Simulation summary

Al1 As1 In2 Sb2 (P3m1) / SevenNet-0 (machine-learned potential) / bulk modulus K 42 GPa
Ba1 O6 Pb1 Sn2 (Amm2), (001)-plane biaxial strain: -1% / GGA-PBEsol (remark: doubtful) / reciprocal of the direction-averaged inverse hole effective mass 1.369 m0
Te1 Zn1 (P6_422), (0001)-plane biaxial strain: +0.75% / LDA / softest optical mode frequency at q = 0 (negative if unstable) 40.71 cm^-1
β-tridymite SiO2 (P6_3/mmc), (11-20)-plane biaxial strain: -2% / GGA-PBE / strain perpendicular to the (11-20) plane 2.047 %